| Compound | Symmetry | System | Functional | Result |
|---|---|---|---|---|
| HfPdAgSi2 | I-4m2 | - | PET-OMat-S (machine-learned potential) | GH 35.78 GPa; Young's modulus (Voigt–Reuss–Hill average) 99.27 GPa; single-crystal elastic constant C11 165.7 GPa; single-crystal elastic constant C12 143.9 GPa; single-crystal elastic constant C13 122.6 GPa; single-crystal elastic constant C33 213.7 GPa |
| kesterite Cu2ZnGeTe4 | - | (001) in-plane biaxial strain of -1.5% | optPBE-vdW | lowest optical phonon frequency at Γ (imaginary shown as negative) 47.91 cm⁻¹ |
| Ca2ZnC3N6 | C2/m | pressure: 16 GPa | PET-MAD-S 1.6 (machine-learned potential) | lowest optical phonon frequency at Γ (imaginary shown as negative) 31.92 cm⁻¹ |
| Cu3TaS2Te2 | Cmm2 | at 6 GPa | PBEsol | volume per atom 20 Å³/atom |
| V4GaGe | P4/mmm | (001) in-plane biaxial strain of +2% | HSE06 | DOS near EF (about ±0.2 eV) 0.423 states/eV per atom; E(ε) − E(0) 11.12 meV per atom; mean in-plane stress σ∥ (positive = tensile) 6.453 GPa |
| TaMoW2 | Fm-3m | - | SevenNet-0 (machine-learned potential) | ΔHf -0.2 eV per atom |
| Sr2RhGaN | P4/mmm | - | PBEsol | single-crystal elastic constant C33 283.5 GPa; single-crystal elastic constant C44 33.88 GPa; free-carrier plasma energy averaged over all directions 5.126 eV; in-plane Drude plasma frequency 4.396 eV; c-axis unscreened plasma energy 6.338 eV; ⟨ρλ⟩ (orientational average) 11.73 10⁻¹⁶ Ω m² |
| Sc2PbSnO6 | R3 | (0001) in-plane biaxial strain of +1% | PBEsol | E(ε) − E(0) 2.357 meV per atom; mean in-plane stress σ∥ (positive = tensile) 2.900 GPa |